First-principles data

Calculations on Pt2 Si2 U1 (P4/nmm, #129) with OFR2 yield a net magnetic moment of 0.43 μB/atom.